IrTeF [P3m1] by rev-vdW-DF2 (remark: doubtful: two programs disagree under rev-vdW-DF2) -> E_f -0.6 eV per atom
ZrPt₂Ga [P6₃/mmc] by WC (remark: doubtful: it includes the strain energy of another functional's geometry) -> E_f -1.0 eV per atom
NbSeS [R3m], 1 + 1 superlattice by GFN1-xTB (tight binding) (remark: doubtful: it relaxed to a cell whose proportions differ from the given one's by over 8%) -> density of electronic states g(E) within roughly 0.4 eV on either side of the Fermi level 1.094 states/eV per atom, Hill-averaged shear modulus GH 25.81 GPa, VRH-averaged elastic modulus E 68.84 GPa, elastic stiffness constant C11 89.91 GPa, elastic stiffness constant C12 45.48 GPa, elastic stiffness constant C13 43.24 GPa
GeSeS [P4̄m2], 2 + 2 superlattice by PET-OMat-S+D3(BJ) (machine-learned potential) -> volume per atom 23 Å3/atom
ReMoB₂ [I4̄m2], 1 + 1 superlattice by AM05 (remark: doubtful: it includes the strain energy of another functional's geometry) -> E_f -0.4 eV per atom
cubic perovskite KNbO₃ by evGW@r2SCAN -> computed electronic band gap 3.1 eV
4H-GeC [P6₃mc] by HSE06+BSE -> index of refraction at 589 nm (excitons included) 2.921
Ta₄Al₃Si₃ [P2/c], 2 + 2 superlattice by DFT-PBEsol -> E_f -0.3 eV per atom
NaScS₂ [P3m1] by DFT-r2SCAN -> volume per atom 20 Å3/atom
GaSe, 2D form by r2SCAN+D4 -> ionization potential 6.0 eV
HfVRuNi [P4mm] by DFT-r2SCAN -> density of electronic states g(E) within roughly 0.4 eV on either side of the Fermi level 0.963 states/eV per atom
L12 Pd3Sn [Pm-3m] by RPA@r2SCAN -> E_f -0.6 eV per atom
Sc₂HfTiRu₂Co₂ [P4mm], 1 + 1 superlattice by DFT-r2SCAN -> D_calc 8.485 g/cm³, mean nearest-neighbor separation 2.698 Å, lattice parameter along the a axis 3.143 Å, lattice constant c 12.61 Å, Hf–neighbour distance averaged over the 14 closest atoms 2.907 Å, Ti–neighbour distance averaged over the 14 closest atoms 2.851 Å
ScRh₂NiC [P4/mmm] by DFT-r2SCAN -> volume per atom 13 Å3/atom
YLuBiO₂ [Cmme], 2 + 2 superlattice by DFT-r2SCAN -> n(193 nm) 1.393, extinction coefficient at 193 nm 1.522
Ti₃NbCu₂ [P4/mmm] by DFT-HSE06 -> density of electronic states g(E) within roughly 0.4 eV on either side of the Fermi level 1.013 states/eV per atom